Calculations on pyrochlore ytterbium titanate with r2SCAN (remark: doubtful: the reference from which the result counts may be unsound) yield a formation energy of -3.74 eV per atom.

Calculations on PbZnTe$_{2}$ (R3m, rhombohedral) with PET-OMat-S (machine-learned potential) yield a formation energy of -0.32 eV per atom.

With LDA, we obtain for Li2GeMoS6 (R-3) (remark: doubtful: it includes the strain energy of another functional's geometry) a formation energy of -0.60 eV per atom.

With revTPSS, we obtain for ordered In$_{0.5}$Ga$_{0.125}$Sc$_{0.375}$N (P3m1, trigonal) a formation energy of -0.59 eV per atom.

With PBE+D3(BJ), we obtain for CuHgCl$_{4}$ (P$\bar{4}$m2, tetragonal) a formation energy of -0.58 eV per atom.

Calculations on ordered Si$_{1.5}$Ge$_{0.5}$C (P3m1, trigonal) with r2SCAN yield a formation energy of 0.08 eV per atom.

Calculations on SnGeSb$_{2}$Se$_{5}$ (R3m, rhombohedral) with rev-vdW-DF2 yield a formation energy of -0.29 eV per atom.

With PBE, we obtain for MnNbO$_{4}$ (Cmmm, orthorhombic) (remark: not the ground state) a formation energy of -2.36 eV per atom.

With PBEsol, we obtain for TlNa2AgO2 (I4mm) a formation energy of -0.81 eV per atom.

Calculations on SrCaSn2O6 (I-42m) with PBEsol yield a formation energy of -2.33 eV per atom.

With PET-OMat-S (machine-learned potential), we obtain for LaPt3 (Pm-3m) a formation energy of -0.85 eV per atom.

With PBE, we obtain for Pd2AuBi (Fm-3m) a formation energy of -0.19 eV per atom.